First-principles data

| Crystal | Space group | Method | Net magnetic moment [μB/atom] |
|---|---|---|---|
| Ba2Ti5O9 | Pmm2 | r2SCAN+U | 0.00 |
| dicobalt titanate | Imma | r2SCAN+U | 0.00 |
| BiCu2O2(PO4) | Pnma | r2SCAN | 0.00 |
| TiVO4 | C2/m | r2SCAN+U | 0.17 |
| CuCoF6 | C2/m | r2SCAN+U+rVV10 | 0.00 |
| RbEuO2 | R-3m | r2SCAN | 1.50 |
| Ba2CoPtO6 | P-3m1 | r2SCAN+U | 0.00 |
| Co9S8 | Fm-3m | r2SCAN | 0.00 |
| NaBa3RuO6 | R-3c | r2SCAN | 0.00 |
| GdPdSb2 | P4/nmm | r2SCAN | 0.00 |
| MoO2F | Cm | r2SCAN+U | 0.00 |
| doubly ordered perovskite NaYNiWO6 | - | r2SCAN+U | 0.00 |
| MnAl12 | Im-3 | r2SCAN | 0.00 |
| La4IrO7 | C2/m | r2SCAN | 0.03 |
| NaGdO2 | I41/amd | r2SCAN | 0.00 |
| CsVMo2O8 | P-3m1 | r2SCAN+U | 0.00 |
| copper(II) cyanamide | Cmcm | r2SCAN | 0.00 |
| CuNiF6 | R-3 | r2SCAN+U | 0.12 |
| Ba4Co3NbO12 | P1 | r2SCAN+U | 0.00 |
| Sr2Ru3O10 | P-1 | r2SCAN | 0.00 |
| MnRhTiSe4 | Cm | r2SCAN | 0.58 |
| CuInO(PO4) | Pnma | r2SCAN | 0.00 |
| Ca2NiF6 | P42/mnm | r2SCAN+U | 0.22 |
| uranium(III) nitride | R-3m | r2SCAN | 0.00 |
| perovskite scandium chromite | - | r2SCAN+U | 0.00 |
| ZnMnTe2 | P-4m2 | r2SCAN+rVV10 | 0.00 |
| MnAsSe4 | C2/m | r2SCAN+rVV10 | 0.40 |
| Ba3Cu3Sc4O12 | I4/mcm | r2SCAN | 0.14 |
| Sr2MnWO6 | P21/c | r2SCAN+U | 0.00 |
| manganese bismuth selenide | C2/m | r2SCAN+rVV10 | 0.00 |
| AgCrOF4 | P-1 | r2SCAN+U | 0.14 |
| LaMoO4 | P4/nbm | r2SCAN+U | 0.00 |